DFT (r2SCAN) gives Zn5SeS4 (I-4m2) a mean on-site force constant Φ$_{ii}$ of Zn of 110 N/m, a mean on-site force constant Φ$_{ii}$ of Se of 155 N/m and a mean on-site force constant Φ$_{ii}$ of S of 152 N/m. r2SCAN+rVV10 predicts that LaMg$_3$As$_3$ (R-3, No. 148) has a mean on-site force constant Φ$_{ii}$ of La of 103 N/m, a mean on-site force constant Φ$_{ii}$ of Mg of 85 N/m and a mean on-site force constant Φ$_{ii}$ of As of 111 N/m. DFT (r2SCAN) gives PbS₄Tm₂ (Pnma, no. 62) a mean on-site force constant Φ$_{ii}$ of Pb of 39 N/m, a mean on-site force constant Φ$_{ii}$ of Tm of 136 N/m and a mean on-site force constant Φ$_{ii}$ of S of 101 N/m. DFT (r2SCAN) gives Na5Tm4Si4O16F (I-4) a mean on-site force constant Φ$_{ii}$ of Na of 51 N/m, a mean on-site force constant Φ$_{ii}$ of Tm of 254 N/m, a mean on-site force constant Φ$_{ii}$ of Si of 768 N/m, a mean on-site force constant Φ$_{ii}$ of O of 285 N/m and a mean on-site force constant Φ$_{ii}$ of F of 93 N/m. r2SCAN+U gives ZnFeGaO$_4$ (Imma, No. 74) a mean on-site force constant Φ$_{ii}$ of Zn of 164 N/m, a mean on-site force constant Φ$_{ii}$ of Fe of 266 N/m, a mean on-site force constant Φ$_{ii}$ of Ga of 270 N/m and a mean on-site force constant Φ$_{ii}$ of O of 215 N/m. DFT (r2SCAN) predicts that Ac2O2Se (P-3m1) has a mean on-site force constant Φ$_{ii}$ of Ac of 172 N/m, a mean on-site force constant Φ$_{ii}$ of O of 105 N/m and a mean on-site force constant Φ$_{ii}$ of Se of 84 N/m. r2SCAN+rVV10 predicts that PbIF (P4/nmm) has a mean on-site force constant Φ$_{ii}$ of Pb of 63 N/m, a mean on-site force constant Φ$_{ii}$ of I of 43 N/m and a mean on-site force constant Φ$_{ii}$ of F of 46 N/m. DFT (r2SCAN) predicts that ordered inverse spinel Mg$_2$TiO$_4$ has a mean on-site force constant Φ$_{ii}$ of Mg of 188 N/m, a mean on-site force constant Φ$_{ii}$ of Ti of 365 N/m and a mean on-site force constant Φ$_{ii}$ of O of 220 N/m. r2SCAN+U predicts that Magnéli phase V$_5$O$_9$ has a mean on-site force constant Φ$_{ii}$ of V of 318 N/m and a mean on-site force constant Φ$_{ii}$ of O of 188 N/m. DFT (r2SCAN) gives Rb$_2$(NH$_3$)$_2$C$_2$ (C2/m, No. 12) a mean on-site force constant Φ$_{ii}$ of Rb of 30 N/m, a mean on-site force constant Φ$_{ii}$ of C of 440 N/m, a mean on-site force constant Φ$_{ii}$ of N of 706 N/m and a mean on-site force constant Φ$_{ii}$ of H of 246 N/m. DFT (r2SCAN) predicts that Li$_2$PtGa (F-43m, No. 216) has a mean on-site force constant Φ$_{ii}$ of Li of 55 N/m, a mean on-site force constant Φ$_{ii}$ of Pt of 105 N/m and a mean on-site force constant Φ$_{ii}$ of Ga of 105 N/m. DFT (r2SCAN) predicts that Ba$_2$Cu$_2$CoO$_2$S$_2$ (I4/mmm, No. 139) has a mean on-site force constant Φ$_{ii}$ of Ba of 102 N/m, a mean on-site force constant Φ$_{ii}$ of Cu of 35 N/m, a mean on-site force constant Φ$_{ii}$ of Co of 159 N/m, a mean on-site force constant Φ$_{ii}$ of O of 114 N/m and a mean on-site force constant Φ$_{ii}$ of S of 96 N/m. DFT (r2SCAN) predicts that SrNi$_2$As$_2$ (I4/mmm, No. 139) has a mean on-site force constant Φ$_{ii}$ of Sr of 66 N/m, a mean on-site force constant Φ$_{ii}$ of Ni of 95 N/m and a mean on-site force constant Φ$_{ii}$ of As of 134 N/m. r2SCAN+U predicts that La2CoTiO6 (P21/c) has a mean on-site force constant Φ$_{ii}$ of La of 177 N/m, a mean on-site force constant Φ$_{ii}$ of Co of 177 N/m, a mean on-site force constant Φ$_{ii}$ of Ti of 333 N/m and a mean on-site force constant Φ$_{ii}$ of O of 161 N/m. DFT (r2SCAN) gives Ca2MnAs2 (Ibam) a mean on-site force constant Φ$_{ii}$ of Ca of 67 N/m, a mean on-site force constant Φ$_{ii}$ of Mn of 122 N/m and a mean on-site force constant Φ$_{ii}$ of As of 102 N/m. r2SCAN+rVV10 predicts that Ca3As4 (Fdd2) has a mean on-site force constant Φ$_{ii}$ of Ca of 73 N/m and a mean on-site force constant Φ$_{ii}$ of As of 101 N/m. r2SCAN+U gives CaFeF$_4$ (C2/c, No. 15) a mean on-site force constant Φ$_{ii}$ of Ca of 145 N/m, a mean on-site force constant Φ$_{ii}$ of Fe of 177 N/m and a mean on-site force constant Φ$_{ii}$ of F of 98 N/m. r2SCAN+rVV10 gives CuC$_2$NH$_2$Br (P-1, No. 2) a mean on-site force constant Φ$_{ii}$ of Cu of 65 N/m, a mean on-site force constant Φ$_{ii}$ of C of 811 N/m, a mean on-site force constant Φ$_{ii}$ of N of 615 N/m, a mean on-site force constant Φ$_{ii}$ of H of 230 N/m and a mean on-site force constant Φ$_{ii}$ of Br of 67 N/m. r2SCAN+U predicts that Ca$_2$NiPtO$_6$ (P2$_1$/c, No. 14) has a mean on-site force constant Φ$_{ii}$ of Ca of 120 N/m, a mean on-site force constant Φ$_{ii}$ of Ni of 182 N/m, a mean on-site force constant Φ$_{ii}$ of Pt of 624 N/m and a mean on-site force constant Φ$_{ii}$ of O of 168 N/m. DFT (r2SCAN) predicts that MgMnTiS4 (Imma) has a mean on-site force constant Φ$_{ii}$ of Mg of 102 N/m, a mean on-site force constant Φ$_{ii}$ of Mn of 91 N/m, a mean on-site force constant Φ$_{ii}$ of Ti of 105 N/m and a mean on-site force constant Φ$_{ii}$ of S of 114 N/m. DFT (r2SCAN) gives Ir3Si (I4/mcm) a mean on-site force constant Φ$_{ii}$ of Ir of 276 N/m and a mean on-site force constant Φ$_{ii}$ of Si of 171 N/m. r2SCAN+rVV10 predicts that SrCa3Se4 (P4/mmm) has a mean on-site force constant Φ$_{ii}$ of Sr of 103 N/m, a mean on-site force constant Φ$_{ii}$ of Ca of 72 N/m and a mean on-site force constant Φ$_{ii}$ of Se of 84 N/m. DFT (r2SCAN) predicts that BaBi$_2$O$_6$ (P-31m, No. 162) has a mean on-site force constant Φ$_{ii}$ of Ba of 73 N/m, a mean on-site force constant Φ$_{ii}$ of Bi of 457 N/m and a mean on-site force constant Φ$_{ii}$ of O of 169 N/m. DFT (r2SCAN) predicts that marcasite-type RuP2 (Pnnm) has a mean on-site force constant Φ$_{ii}$ of Ru of 335 N/m and a mean on-site force constant Φ$_{ii}$ of P of 240 N/m. r2SCAN+U predicts that Ba$_2$HfVO$_6$ (I4/mmm, No. 139) has a mean on-site force constant Φ$_{ii}$ of Ba of 124 N/m, a mean on-site force constant Φ$_{ii}$ of Hf of 341 N/m, a mean on-site force constant Φ$_{ii}$ of V of 309 N/m and a mean on-site force constant Φ$_{ii}$ of O of 164 N/m. r2SCAN+rVV10 gives Ag$_3$TaS$_4$ (P-43m, No. 215) a mean on-site force constant Φ$_{ii}$ of Ag of 66 N/m, a mean on-site force constant Φ$_{ii}$ of Ta of 387 N/m and a mean on-site force constant Φ$_{ii}$ of S of 152 N/m. r2SCAN+rVV10 predicts that Ba3TiS5 (I4/mcm) has a mean on-site force constant Φ$_{ii}$ of Ba of 65 N/m, a mean on-site force constant Φ$_{ii}$ of Ti of 337 N/m and a mean on-site force constant Φ$_{ii}$ of S of 103 N/m. r2SCAN+rVV10 gives YO(NO3) (Pcca) a mean on-site force constant Φ$_{ii}$ of Y of 240 N/m, a mean on-site force constant Φ$_{ii}$ of N of 934 N/m and a mean on-site force constant Φ$_{ii}$ of O of 338 N/m. DFT (r2SCAN) predicts that Cr$_5$Si$_3$ (I4/mcm, No. 140) has a mean on-site force constant Φ$_{ii}$ of Cr of 186 N/m and a mean on-site force constant Φ$_{ii}$ of Si of 212 N/m. DFT (r2SCAN) predicts that stannite-type Cu$_2$HgGeS$_4$ has a mean on-site force constant Φ$_{ii}$ of Cu of 59 N/m, a mean on-site force constant Φ$_{ii}$ of Hg of 67 N/m, a mean on-site force constant Φ$_{ii}$ of Ge of 224 N/m and a mean on-site force constant Φ$_{ii}$ of S of 144 N/m. r2SCAN+U gives barysilite Pb$_8$MnSi$_6$O$_{21}$ a mean on-site force constant Φ$_{ii}$ of Pb of 120 N/m, a mean on-site force constant Φ$_{ii}$ of Mn of 131 N/m, a mean on-site force constant Φ$_{ii}$ of Si of 703 N/m and a mean on-site force constant Φ$_{ii}$ of O of 266 N/m. DFT (r2SCAN) predicts that Ru$_2$Sb$_3$P (Pm, No. 6) has a mean on-site force constant Φ$_{ii}$ of Ru of 236 N/m, a mean on-site force constant Φ$_{ii}$ of Sb of 189 N/m and a mean on-site force constant Φ$_{ii}$ of P of 165 N/m.